Computed values

Q: What does GGA-PBEsol give for In2Au4SbBi in Cmme?
A: The average volume per atom is 23.0 Å³ per atom.